Computed values

crystal & theory & shortest adatom–S bond length at the saddle point of the hop with the lowest activation energy [Å] & height above the topmost atom of the clean surface at the saddle point of the lowest-barrier hop [Å] & Bader charge at the saddle point for the most favorable hop [e] & magnitude of the adatom's Hirshfeld spin moment at the transition state of the lowest-barrier hop [μ_B] \\
\hline
single Ag adatom on monolayer MoS$_{2}$ & r2SCAN+rVV10 & 2.63 & 2.09 & 0.26 & 0.46 \\